Computed values

ωB97X-D3(BJ) gives the protonolysis reaction SiH<sub>2</sub>I<sub>2</sub>(g) + CH<sub>3</sub>CH(CH<sub>3</sub>)OH(g) → SiHI<sub>2</sub>OCH(CH<sub>3</sub>)<sub>2</sub>(g) + H<sub>2</sub>(g) a length of the reacting Si–H bond in the first reactant of 1.48 angstrom, a Mayer bond index for the Si-H bond that reacts in the first reactant of 0.94, a net charge on the Si atom in reactant 1 by Hirshfeld partitioning of 0.24 e, a d(H–O) of the reacting bond in the second reactant of 0.96 angstrom and a MBO of the reacting H–O bond in reactant 2 of 0.98.
B3LYP-D4/C-PCM gives the first transition state in the aqueous oxidation of the Si-H bond of Si(SiH3)(OH)2-H (a cluster model of silicon) by H2O2 with F⁻ (3 further explicit waters, etchant at 1 mol/L, its parts already together, multistep oxidation; at this point: Si-O forms and 2 H transfers) a length of the Si–H bond to the leaving group of 1.488 angstrom, an imaginary frequency (absolute value) of 85 cm⁻¹, a Si···O distance for the bond being formed of 2.717 angstrom and an angle of the bond being formed to the leaving-group bond of 78 °.
B3LYP-D4/C-PCM gives the third intermediate in the aqueous cleavage of the Si-H bond of SiH(NH2)2-H (a cluster model of hydrogen-rich nitride or polysilazane) by HF2⁻ (3 further explicit waters, etchant at 1 mol/L, associative path; at this point: with the bond broken and a new group on the center) a length of the Si–H bond to the leaving group of 3.866 angstrom.
ωB97X-D3(BJ) predicts that the transition state of the gas-phase oxidative addition Pt(CH3)2(CO)2 + SiH2Cl2 → PtH(SiHCl2)(CH3)2(CO)2 (singlet path) has a length of the breaking Si–H bond of 1.64 angstrom, a Si-H Mayer bond order (breaking bond) of 0.69, an incipient Pt–Si bond distance of 2.53 angstrom, a Mayer's bond order for the nascent platinum-silicon bond of 0.38, an incipient Pt–H bond distance of 1.78 angstrom and a Mayer's bond order for the nascent platinum-hydrogen bond of 0.25.